defect complex of Al_In and H near the interface of amorphous Al2O3 on amorphous In3GaZn2O8, 0.1 Å from interface 1 on the amorphous Al2O3 side / r²SCAN (remark: one site in one model; one charge is only metastable; includes a wider rearrangement of the stack; the same calculation in HSE06 missed its lab check) / trap energy E_T − E_V for the +1/-1 transition, with respect to the a-In3GaZn2O8 valence band 2.49 eV